When IrPTe [Pca2<sub>1</sub>] is calculated with r2SCAN+SOC, the hole mass (harmonic mean over directions) is 0.416 m_e.
We ran DFT (r2SCAN) on the point defect Mn<sub>Ni</sub> in iron nickel zinc nitride (Fe<sub>2</sub>NiZnN) [P4/mmm] (25% Mn doping) and found that its lattice constant a is 3.775 Å, its lattice constant c is 3.850 Å, its mean distance from the doped site to its 2 nearest neighbours is 1.982 Å and its change in volume per atom is 1.464 %.
When the neutral point defect N<sub>i</sub> in Mg-Rh-In compound Mg<sub>2</sub>RhIn<sub>3</sub> [Pmma] (24-site supercell, all Δμ = 0 relative to the elemental phases) is calculated with MACE-MPA-0 (machine-learned potential), the formation energy is 1.1 eV.
When the neutral point defect V<sub>Al</sub> (site 1 of 5) in GaAl<sub>5</sub>N<sub>4</sub>P<sub>2</sub> [P3m1] (periodic cell with 36 atoms) is calculated with DFT (LDA), the calculated gap between filled and empty levels is 0.000 eV.
We ran RS-DDH on Pb at the In position in rhombohedral ordered In0.5Ga0.5AlO3 [R3m] (1 of 4 replaced) and found that its calculated widest gap near the Fermi level is 2.044 eV and its calculated gap between filled and empty levels is 0.000 eV.
We ran optPBE-vdW on the neutral point defect V<sub>Hf</sub> (site 2 of 3) in hafnium titanium tungsten carbide (Hf<sub>3</sub>Ti<sub>2</sub>W<sub>3</sub>C<sub>4</sub>) [P3m1] (48-site supercell, all Δμ = 0 relative to the elemental phases) (remark: doubtful: it includes the strain energy of another functional's geometry) and found that its formation energy is 4.2 eV.
When the point defect Au<sub>Zn</sub> in barium lanthanum zinc oxide (BaLa<sub>2</sub>ZnO<sub>5</sub>) [I4/mcm] (substituted fraction x = 1/4) is calculated with PBEsol+D3(BJ) (remark: doubtful: it includes the strain energy of another functional's geometry), the substitution energy is 4.6 eV.
When Ru substituting for Fe (site 2 of 3) in Li4NbFe3O12 [P2] (1 in 6) is calculated with DFT (r2SCAN) (remark: not the ground state), the net spin moment of the cell is 18 μB and the largest spin moment on one atom is 2.383 μB.